{"compound": "CHOH on the (0001) surface of ruthenium precovered with 5.9 chlorine atoms per nm²", "system": "1.02 nm² cell", "method": "rev-vdW-DF2", "remark": "an adsorbed state may be short-lived", "shortest C–Ru bond length between adsorbate and surface [Å]": 2.04, "shortest O–Ru bond length between adsorbate and surface [Å]": 2.19, "internal C-H bond length of the adsorbate [Å]": 1.10, "internal C-O bond length of the adsorbate [Å]": 1.46, "internal O-H bond length of the adsorbate [Å]": 0.98}